HSE gives an O vacancy near the interface of amorphous Hf0.5Zr0.5O2 on amorphous SiO2 (0.3 Å into the amorphous Hf0.5Zr0.5O2 from interface 1) (remark: one site in one model; a metastable level; this method missed its lab check) an ε(+1/0) − E_VBM, a-Hf0.5Zr0.5O2 of 2.43 eV.